gaseous CFI2 (name: fluorodiiodomethyl radical) was studied in binary-encounter-Bethe (BEB) theory on G0W0 levels//ωB97X-D3(BJ) (remark: not checked against measurements), where its Maxwellian EII rate coefficient at kT_e = 2 eV equals 6.2e-16 m³/s, its Maxwellian EII rate coefficient at kT_e = 3 eV equals 4.4e-15 m³/s, its Maxwellian EII rate coefficient at kT_e = 5 eV equals 2.5e-14 m³/s and its Maxwellian EII rate coefficient at kT_e = 10 eV equals 1.1e-13 m³/s. Within binary-encounter-Bethe (BEB) theory on G0W0 levels//ωB97X-D3(BJ), gaseous Cu(nacnac)(PF3) (name: (N,N'-dimethyl-2,4-pentanediiminato)(trifluorophosphine)copper) (remark: not checked against measurements) is found to have a Maxwellian EII rate coefficient at kT_e = 2 eV of 1.3e-15 m³/s, a Maxwellian EII rate coefficient at kT_e = 3 eV of 7.8e-15 m³/s, a Maxwellian EII rate coefficient at kT_e = 5 eV of 4.3e-14 m³/s and a Maxwellian EII rate coefficient at kT_e = 10 eV of 2.1e-13 m³/s. Within binary-encounter-Bethe (BEB) theory on G0W0 levels//ωB97X-D3(BJ), gaseous RuO (name: ruthenium monoxide) (remark: not checked against measurements) is found to have a Maxwellian EII rate coefficient at kT_e = 2 eV of 5.4e-16 m³/s, a Maxwellian EII rate coefficient at kT_e = 3 eV of 3.3e-15 m³/s, a Maxwellian EII rate coefficient at kT_e = 5 eV of 1.6e-14 m³/s and a Maxwellian EII rate coefficient at kT_e = 10 eV of 6.9e-14 m³/s. gaseous RhCp(CO)(py) (name: carbonyl(cyclopentadienyl)(pyridine)rhodium) was studied in binary-encounter-Bethe (BEB) theory on G0W0 levels//ωB97X-D3(BJ) (remark: not checked against measurements), where its Maxwellian EII rate coefficient at kT_e = 2 eV equals 2.9e-15 m³/s, its Maxwellian EII rate coefficient at kT_e = 3 eV equals 1.5e-14 m³/s, its Maxwellian EII rate coefficient at kT_e = 5 eV equals 6.8e-14 m³/s and its Maxwellian EII rate coefficient at kT_e = 10 eV equals 2.9e-13 m³/s. gaseous Co(iPr-amd)2 (name: bis(N,N'-diisopropylacetamidinato)cobalt) was studied in binary-encounter-Bethe (BEB) theory on G0W0 levels//ωB97X-D3(BJ) (remark: not checked against measurements), where its Maxwellian EII rate coefficient at kT_e = 2 eV equals 2.1e-15 m³/s, its Maxwellian EII rate coefficient at kT_e = 3 eV equals 1.4e-14 m³/s, its Maxwellian EII rate coefficient at kT_e = 5 eV equals 8.3e-14 m³/s and its Maxwellian EII rate coefficient at kT_e = 10 eV equals 4.1e-13 m³/s. gaseous HfCp(NH2) (name: amido(cyclopentadienyl)hafnium) was studied in binary-encounter-Bethe (BEB) theory on G0W0 levels//ωB97X-D3(BJ) (remark: not checked against measurements; spin-contaminated), where its Maxwellian EII rate coefficient at kT_e = 2 eV equals 3.1e-15 m³/s, its Maxwellian EII rate coefficient at kT_e = 3 eV equals 1.3e-14 m³/s, its Maxwellian EII rate coefficient at kT_e = 5 eV equals 5.3e-14 m³/s and its Maxwellian EII rate coefficient at kT_e = 10 eV equals 1.9e-13 m³/s. gaseous AlMe2(vinyl) (name: dimethyl(vinyl)aluminium) was studied in binary-encounter-Bethe (BEB) theory on G0W0 levels//ωB97X-D3(BJ) (remark: not checked against measurements), where its Maxwellian EII rate coefficient at kT_e = 2 eV equals 4.1e-16 m³/s, its Maxwellian EII rate coefficient at kT_e = 3 eV equals 3.4e-15 m³/s, its Maxwellian EII rate coefficient at kT_e = 5 eV equals 2.2e-14 m³/s and its Maxwellian EII rate coefficient at kT_e = 10 eV equals 1.1e-13 m³/s. Within binary-encounter-Bethe (BEB) theory on G0W0 levels//ωB97X-D3(BJ), gaseous MoCl3(NEtMe) (name: trichloro(ethylmethylamido)molybdenum) (remark: not checked against measurements) is found to have a Maxwellian EII rate coefficient at kT_e = 2 eV of 7.4e-16 m³/s, a Maxwellian EII rate coefficient at kT_e = 3 eV of 5.9e-15 m³/s, a Maxwellian EII rate coefficient at kT_e = 5 eV of 3.8e-14 m³/s and a Maxwellian EII rate coefficient at kT_e = 10 eV of 1.9e-13 m³/s. gaseous NiH(iPr-amd) (name: (N,N'-diisopropylacetamidinato)hydridonickel) was studied in binary-encounter-Bethe (BEB) theory on Hartree-Fock orbitals with an ωB97M-V threshold (remark: not checked against measurements; its ionization threshold is unsure), where its Maxwellian EII rate coefficient at kT_e = 2 eV equals 7.8e-16 m³/s, its Maxwellian EII rate coefficient at kT_e = 3 eV equals 5.3e-15 m³/s, its Maxwellian EII rate coefficient at kT_e = 5 eV equals 3.2e-14 m³/s and its Maxwellian EII rate coefficient at kT_e = 10 eV equals 1.7e-13 m³/s. Within binary-encounter-Bethe (BEB) theory on G0W0 levels//ωB97X-D3(BJ), gaseous AlCl2(NH3) (name: amminedichloroaluminium) (remark: not checked against measurements) is found to have a Maxwellian EII rate coefficient at kT_e = 2 eV of 7e-16 m³/s, a Maxwellian EII rate coefficient at kT_e = 3 eV of 4.5e-15 m³/s, a Maxwellian EII rate coefficient at kT_e = 5 eV of 2.4e-14 m³/s and a Maxwellian EII rate coefficient at kT_e = 10 eV of 1.1e-13 m³/s. Within binary-encounter-Bethe (BEB) theory on Hartree-Fock orbitals with an ωB97M-V threshold, gaseous ScH(iPr)2 (name: hydridodiisopropylscandium) (remark: not checked against measurements) is found to have a Maxwellian EII rate coefficient at kT_e = 2 eV of 1.1e-15 m³/s, a Maxwellian EII rate coefficient at kT_e = 3 eV of 6.4e-15 m³/s, a Maxwellian EII rate coefficient at kT_e = 5 eV of 3.4e-14 m³/s and a Maxwellian EII rate coefficient at kT_e = 10 eV of 1.6e-13 m³/s. gaseous YCl2(OiPr) (name: dichloro(isopropoxo)yttrium) was studied in binary-encounter-Bethe (BEB) theory on G0W0 levels//ωB97X-D3(BJ) (remark: not checked against measurements), where its Maxwellian EII rate coefficient at kT_e = 2 eV equals 4.5e-16 m³/s, its Maxwellian EII rate coefficient at kT_e = 3 eV equals 4.2e-15 m³/s, its Maxwellian EII rate coefficient at kT_e = 5 eV equals 2.9e-14 m³/s and its Maxwellian EII rate coefficient at kT_e = 10 eV equals 1.5e-13 m³/s.